DFT results

* W$_{2}$NbTaSe$_{8}$ (Pmm2), -1.6% biaxial strain in the (010) plane: rev-vdW-DF2 calculated band gap 0.00 eV
* LaLuO3 (P3m1): HSE06@PBE calculated band gap 6.03 eV; vs experiment: LaLuO3 (perovskite, Pnma): optical gap = 5.6 eV